ωB97M-V//ωB97X-D3(BJ) predicts that the fragmentation of an isolated SiCl₂(OSiH₃) molecule into SiCl₂⁻ and SiH₃O upon electron attachment (remark: not checked against measurements) has a thermodynamic energy threshold E_thr at 0 K of 2.53 eV.
r²SCAN-D4//ωB97X-D3(BJ) predicts that NC₄H₈⁻ formation from HfCl₃(NC₄H₈) by gas-phase DEA with loss of neutral HfCl₃ (ligand: pyrrolidino) (remark: not checked against measurements) has a thermodynamic energy threshold E_thr at 0 K of 3.54 eV.
r²SCAN-D4//ωB97X-D3(BJ) gives the gas-phase dissociative ionization e⁻ + IrCp(CO)(NCMe) → IrCp(CO) + MeCN⁺ + 2 e⁻ (NCMe: acetonitrile) (remark: not checked against measurements; a ground state's spin is unsure) a thermodynamic energy threshold E_thr at 0 K of 13.36 eV.
r²SCAN-D4//ωB97X-D3(BJ) predicts that the gas-phase DEA reaction RhHF₂ + e⁻ → RhF₂⁻ + H (remark: not checked against measurements) has a thermodynamic energy threshold E_thr at 0 K of -0.15 eV.
ωB97M-V//ωB97X-D3(BJ) predicts that the gas-phase electron-impact dissociative ionization Ti(SiH₃)₄ + e⁻ → Ti(SiH₃)₃⁺ (rearranged) + SiH₃ + 2e⁻ (remark: not checked against measurements; unsure, as CCSD(T) disagrees) has a thermodynamic energy threshold E_thr at 0 K of 7.10 eV.
r²SCAN-D4//ωB97X-D3(BJ) gives the gas-phase dissociative electron attachment e⁻ + Si(vinyl)F2 → SiF2⁻ + C2H3 (remark: not checked against measurements) a thermodynamic energy threshold E_thr at 0 K of 1.74 eV.
CCSD(T)//ωB97X-D3(BJ) predicts that the gas-phase ion-pair formation e⁻ + isoprene → CH2CHCCH2⁺ + CH3⁻ + e⁻ (parent molecule: 2-methyl-1,3-butadiene) (remark: not checked against measurements) has a thermodynamic energy threshold E_thr at 0 K of 11.39 eV.
r²SCAN-D4//ωB97X-D3(BJ) predicts that the gas-phase dissociative ionization e⁻ + Si(NMe2)2(NEtMe) → Si(NMe2)2 + NEtMe⁺ (rearranged) + 2 e⁻ (remark: not checked against measurements) has a thermodynamic energy threshold E_thr at 0 K of 7.37 eV.
B2GP-PLYP-D3(BJ)//ωB97X-D3(BJ) gives the gas-phase dissociative electron attachment e⁻ + AlClI → AlI + Cl⁻ (remark: not checked against measurements) a thermodynamic energy threshold E_thr at 0 K of -0.45 eV.
ωB97M-V//ωB97X-D3(BJ) gives the gas-phase dissociative ionization e⁻ + ReO(OMe) → Re(OMe) + O⁺ + 2 e⁻ (remark: not checked against measurements) a thermodynamic energy threshold E_thr at 0 K of 20.69 eV.
ωB97M-V//ωB97X-D3(BJ) gives the gas-phase ion-pair formation e⁻ + CuF(dmap) → Cu(dmap)⁺ + F⁻ + e⁻ (dmap: 1-dimethylamino-2-propoxo) (remark: not checked against measurements) a thermodynamic energy threshold E_thr at 0 K of 8.20 eV.
CCSD(T)//ωB97X-D3(BJ) predicts that the gas-phase dissociative electron attachment e⁻ + P2 → P⁻ + P (parent molecule: diphosphorus) (remark: not checked against measurements) has a thermodynamic energy threshold E_thr at 0 K of 4.15 eV.
PBE0-D3(BJ)//ωB97X-D3(BJ) gives the gas-phase dissociative ionization e⁻ + SnFBr → SnF⁺ + Br + 2 e⁻ (remark: not checked against measurements) a thermodynamic energy threshold E_thr at 0 K of 10.78 eV.
B2GP-PLYP-D3(BJ)//ωB97X-D3(BJ) predicts that dissociative ionization of gaseous YI by electron impact to give Y + I⁺ + 2 e⁻ (remark: not checked against measurements; includes a large, rough spin-orbit shift; an atom's spin-orbit lowering may be too small) has a thermodynamic energy threshold E_thr at 0 K of 14.13 eV.
r²SCAN-D4//ωB97X-D3(BJ) gives the gas-phase dissociative ionization e⁻ + CH2C≡CH → CH2C + CH⁺ + 2 e⁻ (parent molecule: propargyl radical) (remark: not checked against measurements) a thermodynamic energy threshold E_thr at 0 K of 18.19 eV.
r²SCAN-D4//ωB97X-D3(BJ) gives the gas-phase dissociative ionization e⁻ + GaMe(iPr) → GaMe⁺ + iPr + 2 e⁻ (remark: not checked against measurements) a thermodynamic energy threshold E_thr at 0 K of 8.73 eV.
PBE0-D3(BJ)//ωB97X-D3(BJ) gives gas-phase negative ion formation via e⁻ + MoClBr₃ → MoBr₃ + Cl⁻ (remark: not checked against measurements) a thermodynamic energy threshold E_thr at 0 K of -0.05 eV.
PBE0-D3(BJ)//ωB97X-D3(BJ) gives the gas-phase dissociative ionization e⁻ + Sc(SiMe3)Cl2 → Sc(SiMe3)Cl + Cl⁺ + 2 e⁻ (remark: not checked against measurements) a thermodynamic energy threshold E_thr at 0 K of 18.17 eV.
B2GP-PLYP-D3(BJ)//ωB97X-D3(BJ) gives the reaction MoH(CO)₂(g) + e⁻ → Mo(CO)₂⁺(g) + H⁻(g) + e⁻ (remark: not checked against measurements) a thermodynamic energy threshold E_thr at 0 K of 9.34 eV.
r²SCAN-D4//ωB97X-D3(BJ) gives the gas-phase dissociative ionization e⁻ + Mo(CO)4(PF3) → Mo(CO)3(PF3)⁺ + CO + 2 e⁻ (remark: not checked against measurements) a thermodynamic energy threshold E_thr at 0 K of 10.02 eV.
B2GP-PLYP-D3(BJ)//ωB97X-D3(BJ) gives e + SiHClBr → Br + SiHCl+ + 2e (dissociative ionization, gas phase) (remark: not checked against measurements) a thermodynamic energy threshold E_thr at 0 K of 11.70 eV.
ωB97M-V//ωB97X-D3(BJ) gives the gas-phase dissociative ionization e⁻ + IrF(CO)3 → Ir(CO)3 + F⁺ + 2 e⁻ (remark: not checked against measurements) a thermodynamic energy threshold E_thr at 0 K of 22.16 eV.
r²SCAN-D4//ωB97X-D3(BJ) predicts that the gas-phase ion-pair formation e⁻ + In(C5Me5) → In⁺ + C5Me5⁻ + e⁻ (remark: not checked against measurements) has a thermodynamic energy threshold E_thr at 0 K of 7.48 eV.
ωB97M-V//ωB97X-D3(BJ) predicts that the gas-phase dissociative ionization e⁻ + TiCp2Me2 → TiCp2Me⁺ + CH3 + 2 e⁻ (remark: not checked against measurements) has a thermodynamic energy threshold E_thr at 0 K of 8.02 eV.
B2GP-PLYP-D3(BJ)//ωB97X-D3(BJ) predicts that the gas-phase dissociative ionization e⁻ + TaCpCl4 → TaCpCl3 + Cl⁺ + 2 e⁻ (remark: not checked against measurements) has a thermodynamic energy threshold E_thr at 0 K of 16.34 eV.
PBE0-D3(BJ)//ωB97X-D3(BJ) gives the gas-phase ion-pair formation e⁻ + SeMe(SiH3) → SeMe⁻ + SiH3⁺ + e⁻ (remark: not checked against measurements) a thermodynamic energy threshold E_thr at 0 K of 9.65 eV.
ωB97M-V//ωB97X-D3(BJ) gives the appearance of F⁺ from gaseous MoHF₃ under electron impact (co-products: MoHF₂ + 2 e⁻) (remark: not checked against measurements) a thermodynamic energy threshold E_thr at 0 K of 22.61 eV.
r²SCAN-D4//ωB97X-D3(BJ) predicts that the gas-phase ion-pair formation e⁻ + TiEtCl3 → TiEtCl2⁺ + Cl⁻ + e⁻ (remark: not checked against measurements) has a thermodynamic energy threshold E_thr at 0 K of 8.28 eV.
B2GP-PLYP-D3(BJ)//ωB97X-D3(BJ) gives the gas-phase ion-pair formation e⁻ + SiClBrI → SiClI⁺ + Br⁻ + e⁻ (remark: not checked against measurements) a thermodynamic energy threshold E_thr at 0 K of 8.00 eV.
r²SCAN-D4//ωB97X-D3(BJ) gives the gas-phase dissociative electron attachment e⁻ + NiH(dmap) → NiH + dmap⁻ (dmap: 1-dimethylamino-2-propoxo) (remark: not checked against measurements) a thermodynamic energy threshold E_thr at 0 K of 2.19 eV.
ωB97M-V//ωB97X-D3(BJ) gives the appearance of Cl⁺ from gaseous SiHF₂Cl under electron impact (co-products: SiHF₂ + 2 e⁻) (remark: not checked against measurements) a thermodynamic energy threshold E_thr at 0 K of 18.05 eV.
ωB97M-V//ωB97X-D3(BJ) gives the gas-phase dissociative electron attachment e⁻ + AlCl(SMe) → AlCl + SMe⁻ (remark: not checked against measurements) a thermodynamic energy threshold E_thr at 0 K of -0.20 eV.